{"formula": "Sb2Te3(0001) [R-3m]/Al2O3(0001) [R-3c] junction", "xc": "r2SCAN+rVV10", "W_sep [J m-2]": 0.424, "shortest interfacial contact distance [Å]": 3.00, "interface dipole (ID) [eV]": -0.717}